Simulation summary

When PF2* → PF* + F* on Al/Ir-terminated IrAl(110) is calculated with harmonic transition-state theory on RPBE//rev-vdW-DF2 (remark: the saddle has no imaginary mode on a rigid slab; an earlier saddle may be higher), the log10(k1/s⁻¹), forward step, T = 200 °C is 7.1, the log10(k1/s⁻¹), forward step, T = 300 °C is 8.1 and the log10(k1/s⁻¹), forward step, T = 400 °C is 8.8. When the elementary step Ru(CH3)F4(ads) + H(ads) → RuF4(ads) + CH4(ads) on the Al-terminated (100) surface of RuAl is calculated with harmonic transition-state theory on r2SCAN+rVV10//rev-vdW-DF2 (remark: the same calculation in rev-vdW-DF2 missed its lab check on barriers; the saddle is only one stage's, and another may be higher; a much lower path may exist; DFT didn't follow the whole path), the log10 of the forward rate constant in site⁻¹ s⁻¹ at 200 °C and unit coverages is -1.3, the log10 of the forward rate constant in site⁻¹ s⁻¹ at 300 °C and unit coverages is 1.2, the log10 of the forward rate constant in site⁻¹ s⁻¹ at 400 °C and unit coverages is 2.9 and the log10 of the reverse rate coefficient in s⁻¹ per surface site at 300 °C, for unit coverages of the reacting species is -4.7. When the reaction MoCp2Cl* → MoCpCl* + (Cp)* on Mo(110) is calculated with harmonic transition-state theory on RPBE//rev-vdW-DF2 (remark: further bonds break past the saddle), the log10(k1/s⁻¹), forward step, T = 200 °C is 12.5, the log10(k1/s⁻¹), forward step, T = 300 °C is 12.7, the log10(k1/s⁻¹), forward step, T = 400 °C is 12.8 and the log10 of the reverse rate coefficient in s⁻¹ per surface site at 300 °C, for unit coverages of the reacting species is 6.2. When the reaction Al(N(CH3)2)I* → AlI* + N(CH3)2* on Al/Sc-terminated Al3Sc(111) is calculated with harmonic transition-state theory on r2SCAN+rVV10//rev-vdW-DF2 (remark: the same calculation in rev-vdW-DF2 missed its lab check on barriers), the log10(k1/s⁻¹), forward step, T = 200 °C is 5.7, the log10(k1/s⁻¹), forward step, T = 300 °C is 7.1, the log10(k1/s⁻¹), forward step, T = 400 °C is 8.0 and the log10 of the reverse rate coefficient in s⁻¹ per surface site at 300 °C, for unit coverages of the reacting species is 9.4. When the dissociation of Al(N(CH3)2)3Cl* into Al(N(CH3)2)2Cl* and N(CH3)2* on Al-terminated Al3Ti(110) is calculated with harmonic transition-state theory on rev-vdW-DF2 (remark: this method missed its lab check on barriers), the log10(k1/s⁻¹), forward step, T = 200 °C is 8.8, the log10(k1/s⁻¹), forward step, T = 300 °C is 9.6, the log10(k1/s⁻¹), forward step, T = 400 °C is 10.1 and the log10 of the reverse rate coefficient in s⁻¹ per surface site at 300 °C, for unit coverages of the reacting species is 0.7. When the reaction SiClCH2CHCH2* → SiCH2CHCH2* + Cl* on Si-terminated PtSi(011) (axes b < a < c) is calculated with harmonic transition-state theory on r2SCAN+rVV10//rev-vdW-DF2 (remark: the same calculation in rev-vdW-DF2 missed its lab check on barriers; the barrier may be far too high, as the path may not begin at the reactant's lowest pose), the log10(k1/s⁻¹), forward step, T = 200 °C is 6.4, the log10(k1/s⁻¹), forward step, T = 300 °C is 7.5, the log10(k1/s⁻¹), forward step, T = 400 °C is 8.3 and the log10 of the reverse rate coefficient in s⁻¹ per surface site at 300 °C, for unit coverages of the reacting species is 5.0. When the reaction Rh(EtCp)* + O* → Rh* + cyclo[C(CH2CH3)(O)CHCHCHCH]* on Rh(211) is calculated with harmonic transition-state theory on r2SCAN+rVV10//rev-vdW-DF2 (remark: the same calculation in rev-vdW-DF2 missed its lab check on barriers; the saddle is only one stage's, and another may be higher; DFT didn't follow the whole path; the slab's lower magnetic state isn't used), the log10 of the forward rate constant in site⁻¹ s⁻¹ at 200 °C and unit coverages is -10.6, the log10 of the forward rate constant in site⁻¹ s⁻¹ at 300 °C and unit coverages is -6.6, the log10 of the forward rate constant in site⁻¹ s⁻¹ at 400 °C and unit coverages is -3.8 and the log10 of the reverse rate coefficient in s⁻¹ per surface site at 300 °C, for unit coverages of the reacting species is 4.6. We ran harmonic transition-state theory on r2SCAN+rVV10//rev-vdW-DF2 on the reaction C2H2* → CHC* + H* on Al-terminated θ-CuAl2(001) precovered with 13.7 O per nm² (1.46 nm² cell) (remark: the same calculation in rev-vdW-DF2 missed its lab check on clean surfaces' barriers; the surface itself rearranges; the layer rearranges into a lower form than its reference; an adsorbed state may be short-lived; the layer has a lower arrangement that the search missed; counts from the reactant's rearranged layer; may include a further rebuilding of the surface) and found that its log10(k1/s⁻¹), forward step, T = 200 °C is -7.0, its log10(k1/s⁻¹), forward step, T = 300 °C is -3.4 and its log10(k1/s⁻¹), forward step, T = 400 °C is -0.9. When Ru–TMM bond scission on Ru(0001) (Ru(TMM)(CO)2* → Ru(CO)2* + TMM*) (tmm: trimethylenemethane) is calculated with harmonic transition-state theory on RPBE//rev-vdW-DF2 (remark: the saddle has no imaginary mode on a rigid slab), the log10(k1/s⁻¹), forward step, T = 200 °C is 3.7, the log10(k1/s⁻¹), forward step, T = 300 °C is 5.3, the log10(k1/s⁻¹), forward step, T = 400 °C is 6.4 and the log10 of the reverse rate coefficient in s⁻¹ per surface site at 300 °C, for unit coverages of the reacting species is 5.1. When the reaction CH2CH* → C2H2* + H* on Si-terminated hexagonal MoSi2(10-11) is calculated with harmonic transition-state theory on RPBE//rev-vdW-DF2 (remark: the saddle has no imaginary mode on a rigid slab; the barrier may be too low, as DFT didn't follow the whole path), the log10(k1/s⁻¹), forward step, T = 200 °C is 4.6, the log10(k1/s⁻¹), forward step, T = 300 °C is 6.1, the log10(k1/s⁻¹), forward step, T = 400 °C is 7.1 and the log10 of the reverse rate coefficient in s⁻¹ per surface site at 300 °C, for unit coverages of the reacting species is 4.4. When the CHNH* → CNH* + H* step on the Si-terminated RhSi(011) slab (MnP prototype, axes b < a < c) is calculated with harmonic transition-state theory on optB88-vdW//rev-vdW-DF2 (remark: the same calculation in rev-vdW-DF2 missed its lab check on barriers), the log10(k1/s⁻¹), forward step, T = 200 °C is 1.3, the log10(k1/s⁻¹), forward step, T = 300 °C is 3.4, the log10(k1/s⁻¹), forward step, T = 400 °C is 4.9 and the log10 of the reverse rate coefficient in s⁻¹ per surface site at 300 °C, for unit coverages of the reacting species is 7.7. When N(CH3)2* + H2O* → HN(CH3)2* + OH* on W(110) is calculated with harmonic transition-state theory on rev-vdW-DF2 (remark: this method missed its lab check on barriers), the log10 of the forward rate constant in site⁻¹ s⁻¹ at 200 °C and unit coverages is 7.9, the log10 of the forward rate constant in site⁻¹ s⁻¹ at 300 °C and unit coverages is 8.7, the log10 of the forward rate constant in site⁻¹ s⁻¹ at 400 °C and unit coverages is 9.3 and the log10 of the reverse rate coefficient in s⁻¹ per surface site at 300 °C, for unit coverages of the reacting species is 5.0. We ran harmonic transition-state theory on r2SCAN+rVV10//rev-vdW-DF2 on the Langmuir–Hinshelwood step cyclo[CCCHCHCHCH](a) + O(a) → cyclo[CCCCHCHCH](a) + OH(a) over Ir(111) (remark: the same calculation in rev-vdW-DF2 missed its lab check on barriers) and found that its log10 of the forward rate constant in site⁻¹ s⁻¹ at 200 °C and unit coverages is -3.6, its log10 of the forward rate constant in site⁻¹ s⁻¹ at 300 °C and unit coverages is -0.8, its log10 of the forward rate constant in site⁻¹ s⁻¹ at 400 °C and unit coverages is 1.3 and its log10 of the reverse rate coefficient in s⁻¹ per surface site at 300 °C, for unit coverages of the reacting species is 6.8. We ran harmonic transition-state theory on rev-vdW-DF2 on the elementary step *SiOC(CH3)(CHC(CH3)(O)) → *acac + *Si over Ni(111) (acac: acetylacetonate) (remark: this method missed its lab check on barriers) and found that its log10(k1/s⁻¹), forward step, T = 200 °C is 5.9, its log10(k1/s⁻¹), forward step, T = 300 °C is 7.1, its log10(k1/s⁻¹), forward step, T = 400 °C is 8.1 and its log10 of the reverse rate coefficient in s⁻¹ per surface site at 300 °C, for unit coverages of the reacting species is 10.0. We ran harmonic transition-state theory on r2SCAN+rVV10//rev-vdW-DF2 on the decomposition of adsorbed SiH3OC(CH3)(CHC(CH3)(O)) to adsorbed acetylacetonate and adsorbed SiH3 on the silicon-terminated (111) surface of NiSi2 (acac: acetylacetonate) (remark: the same calculation in rev-vdW-DF2 missed its lab check on barriers; a lower, chelated state may have been missed) and found that its log10(k1/s⁻¹), forward step, T = 200 °C is 3.2, its log10(k1/s⁻¹), forward step, T = 300 °C is 5.0 and its log10(k1/s⁻¹), forward step, T = 400 °C is 6.3. We ran harmonic transition-state theory on r2SCAN+rVV10//rev-vdW-DF2 on SiH2N(C(CH3)(NCH3))(CH3)* → Me-amd* + SiH2* on the Si-terminated CoSi2(111) surface (Me-amd: N,N'-dimethylacetamidinate) (remark: the same calculation in rev-vdW-DF2 missed its lab check on barriers) and found that its log10(k1/s⁻¹), forward step, T = 200 °C is 5.5, its log10(k1/s⁻¹), forward step, T = 300 °C is 6.7, its log10(k1/s⁻¹), forward step, T = 400 °C is 7.6 and its log10 of the reverse rate coefficient in s⁻¹ per surface site at 300 °C, for unit coverages of the reacting species is 7.0. When the reaction CN* → C* + N* on Ru/Si-terminated CsCl-type RuSi(110) is calculated with harmonic transition-state theory on rev-vdW-DF2 (remark: this method missed its lab check on barriers), the log10(k1/s⁻¹), forward step, T = 200 °C is -10.9, the log10(k1/s⁻¹), forward step, T = 300 °C is -6.9, the log10(k1/s⁻¹), forward step, T = 400 °C is -4.2 and the log10 of the reverse rate coefficient in s⁻¹ per surface site at 300 °C, for unit coverages of the reacting species is -3.1. When the reaction Ti(NH2)(Cp)* + H* → Ti(NH2)* + CpH* on N/Ti-terminated TiN(100) is calculated with harmonic transition-state theory on r2SCAN+rVV10//rev-vdW-DF2 (remark: the same calculation in rev-vdW-DF2 missed its lab check on barriers; a lower minimum lies just before the saddle; only an estimate, as no saddle converged), the log10 of the forward rate constant in site⁻¹ s⁻¹ at 200 °C and unit coverages is -14.8, the log10 of the forward rate constant in site⁻¹ s⁻¹ at 300 °C and unit coverages is -9.9 and the log10 of the forward rate constant in site⁻¹ s⁻¹ at 400 °C and unit coverages is -6.4. We ran harmonic transition-state theory on optB88-vdW//rev-vdW-DF2 on the reaction Mo(NH3)F3* → MoF3* + NH3* on Mo/N-terminated β-Mo2N(001) (remark: the same calculation in rev-vdW-DF2 missed its lab check on barriers) and found that its log10(k1/s⁻¹), forward step, T = 200 °C is 2.7, its log10(k1/s⁻¹), forward step, T = 300 °C is 4.4 and its log10(k1/s⁻¹), forward step, T = 400 °C is 5.6. When Ta(NH)I4* → Ta(NH)I3* + I* on the N-terminated ε-TaN(10-11) surface is calculated with harmonic transition-state theory on optB88-vdW//rev-vdW-DF2 (remark: the same calculation in rev-vdW-DF2 missed its lab check on barriers; a reactant or product has no intact minimum), the log10(k1/s⁻¹), forward step, T = 200 °C is 11.9, the log10(k1/s⁻¹), forward step, T = 300 °C is 11.9 and the log10(k1/s⁻¹), forward step, T = 400 °C is 12.0. When loss of one Br atom from adsorbed SiHBr to the surface, forming SiH* and Br*, on Si-terminated TaSi2(10-12) is calculated with harmonic transition-state theory on optB88-vdW//rev-vdW-DF2 (remark: the same calculation in rev-vdW-DF2 missed its lab check on barriers; the surface itself rearranges), the log10(k1/s⁻¹), forward step, T = 200 °C is 6.5, the log10(k1/s⁻¹), forward step, T = 300 °C is 7.7 and the log10(k1/s⁻¹), forward step, T = 400 °C is 8.5. We ran harmonic transition-state theory on rev-vdW-DF2 on the surface reaction BO_ad → B_ad + O_ad on the Al termination of γ-TiAl(110) (remark: this method missed its lab check on barriers) and found that its log10(k1/s⁻¹), forward step, T = 200 °C is 2.9, its log10(k1/s⁻¹), forward step, T = 300 °C is 4.5, its log10(k1/s⁻¹), forward step, T = 400 °C is 5.7 and its log10 of the reverse rate coefficient in s⁻¹ per surface site at 300 °C, for unit coverages of the reacting species is 2.2. We ran harmonic transition-state theory on optB88-vdW//rev-vdW-DF2 on the reaction Rh(C2H5)(CO)2* + H* → Rh(CO)2* + C2H6* on Al/Rh-terminated RhAl(110) (remark: the same calculation in rev-vdW-DF2 missed its lab check on barriers) and found that its log10 of the forward rate constant in site⁻¹ s⁻¹ at 200 °C and unit coverages is 6.8, its log10 of the forward rate constant in site⁻¹ s⁻¹ at 300 °C and unit coverages is 7.9, its log10 of the forward rate constant in site⁻¹ s⁻¹ at 400 °C and unit coverages is 8.6 and its log10 of the reverse rate coefficient in s⁻¹ per surface site at 300 °C, for unit coverages of the reacting species is 1.7. We ran harmonic transition-state theory on RPBE//rev-vdW-DF2 on the reaction (Cp)* → CHCHCHCHCH* on Ni/Si-terminated NiSi(010) (axes b < a < c) (remark: the barrier may be too low, as DFT didn't follow the whole path) and found that its log10(k1/s⁻¹), forward step, T = 200 °C is -0.5, its log10(k1/s⁻¹), forward step, T = 300 °C is 1.9 and its log10(k1/s⁻¹), forward step, T = 400 °C is 3.6.